{"formula": "AlLiO2", "sg": "No. 92", "case": "(0 0 1) face, slab thickness = 9.4 Å", "xc": "DFT-PBEsol", "valence band maximum below the vacuum level [eV]": 6.35}
{"formula": "NbSe2", "sg": "No. 194", "case": "neutral Se vacancy (V_Se), 24 atoms per supercell", "xc": "PBE+D3(BJ)", "mean radial displacement of the defect's first coordination shell (positive outward) [Å]": 0.183, "largest host-atom relaxation distance [Å]": 0.396}
{"formula": "In2GaAlP4", "sg": "Pm", "xc": "DFT-PBE", "hole effective mass m_h* harmonically averaged over directions [m0]": 0.220}
{"formula": "Ge4SSe3", "case": "sheet", "xc": "DFT-HSE06", "theoretical maximum gap around the Fermi energy [eV]": 1.425, "theoretical energy gap between occupied and unoccupied states [eV]": 1.425}
{"formula": "B32 AlLi", "case": "(1 1 0) face, slab thickness = 6.7 Å", "xc": "DFT-PBE", "nearest-neighbor distance averaged over all atoms [Å]": 2.715, "extent of the slab's atomic coordinates along the surface normal [Å]": 4.821, "shortest nearest-neighbor distance [Å]": 2.673}
{"formula": "GaAs", "case": "(10-10) film, about 10 Å thick", "xc": "DFT-r2SCAN", "theoretical minimum direct band gap [eV]": 1.462}
{"formula": "NiCoRu", "sg": "No. 156", "xc": "DFT-PBEsol", "ΔH_f [eV atom⁻¹]": 0.17}
{"formula": "GeBiSbTe4", "sg": "No. 10", "case": "two-dimensional (2D) nanosheet, thickness of 2 layers", "xc": "rev-vdW-DF2", "remark": "doubtful", "cleavage energy E_cl [J/m^2]": 0.32}
{"formula": "Sn3SiO8", "sg": "No. 65", "case": "neutral interstitial H (H_i), 24-atom supercell, referenced to the pure elements", "xc": "SevenNet-l3i5+D3(BJ) (machine-learned potential)", "defect formation enthalpy ΔH_f [eV]": 0.78}
{"formula": "Ge3Si3N8", "sg": "No. 174", "case": "Ga substitutional on Ge (Ga_Ge), 1 in every 6 substituted", "xc": "revPBE", "remark": "doubtful: it includes the strain energy of another functional's geometry", "substitution energy E_sub [eV]": 0.40}
{"formula": "Li3Tl2KI3Br3", "sg": "No. 8", "xc": "DFT-PBEsol", "hole effective mass m_h* harmonically averaged over directions [m0]": 0.841, "G_H [GPa]": 8.80, "E_Hill [GPa]": 23.09, "ω_max(Γ) of the simulation cell [cm^-1]": 228.5, "excess enthalpy over a mechanical mixture of R3m TlLiIBr and R3m KLiIBr [meV atom⁻¹]": -1.106, "Poisson's ratio from the Hill-averaged bulk and shear moduli": 0.311}
{"formula": "TaSiC2", "sg": "No. 156", "case": "Nb substitutional on Ta (Nb_Ta) (site 1 of 4), 1 in every 12 substituted", "xc": "DFT-PBE", "remark": "doubtful: the average over energy may be far from the value at the Fermi level itself, and can even change the other way", "N(E) within ~0.4 eV of E_F [states/eV per atom]": 0.244}
{"formula": "Hf2SSe2Te", "sg": "No. 156", "case": "I substitutional on Se (I_Se) (site 2 of 2), 25% I-doped", "xc": "DFT (LDA)", "N(E) within ~0.4 eV of E_F [states/eV per atom]": 0.270}
{"formula": "CuAgS", "sg": "No. 63", "case": "(0 1 0) face, slab thickness = 10.1 Å", "xc": "DFT-PBEsol", "E_surf [J/m^2]": 0.42}
{"formula": "CuO", "sg": "No. 131", "case": "(1 0 1) face, slab thickness = 5.0 Å", "xc": "PBE+D3(BJ)", "N(E) within ~0.2 eV of E_F [states/eV per atom]": 0.664}
{"formula": "Nb2TaC3", "sg": "No. 139", "case": "(0 0 1) face, slab thickness = 6.7 Å", "xc": "MACE-MPA-0 (machine-learned potential)", "E_surf [J/m^2]": 1.81}
{"formula": "GaN", "case": "neutral Ga vacancy (V_Ga), 36 atoms per supercell", "xc": "DFT-PBE", "remark": "doubtful", "total spin magnetic moment of the cell [Bohr magnetons]": 3.001}
{"formula": "NbTaY2O8", "sg": "No. 5", "xc": "MACE-MPA-0 (machine-learned potential)", "bulk modulus [GPa]": 141}
{"formula": "CsCaBrCl2", "sg": "P4/mmm", "xc": "DFT-PBE", "volumetric mass density [g cm⁻³]": 3.109, "nearest-neighbor distance averaged over all atoms [Å]": 2.990, "average bond length from Br to its 2 closest atoms [Å]": 2.902, "average bond length from Cl to its 2 closest atoms [Å]": 2.729}
{"formula": "SnGeSSe", "sg": "No. 31", "xc": "DFT (LDA)", "theoretical maximum gap around the Fermi energy [eV]": 0.654, "theoretical energy gap between occupied and unoccupied states [eV]": 0.654}
{"formula": "Ti2SiGe", "sg": "P21/m", "case": "neutral Ti vacancy (site 4 of 4), 32-atom cell", "xc": "DFT-PBEsol", "N(E) within ~0.4 eV of E_F [states/eV per atom]": 0.489}
{"formula": "PtZrS2Se2", "case": "I substitutional on S (I_S) (next to 1 Pt and 2 Zr) in a sheet, 12.5% I-doped", "xc": "DFT-r2SCAN", "remark": "doubtful", "valence band maximum below the vacuum level [eV]": 5.67}
{"formula": "Hg2Zn3S4Se", "sg": "Imm2", "case": "(010) surface, 4.0 Å film", "xc": "SCAN", "remark": "doubtful: it includes the strain energy of another functional's geometry", "E_surf [J/m^2]": 0.30}
{"formula": "NbZrHfN3", "sg": "No. 156", "case": "(11-20) face, slab thickness = 6.4 Å", "xc": "DFT-PBE", "N(E) within ~0.2 eV of E_F [states/eV per atom]": 0.547}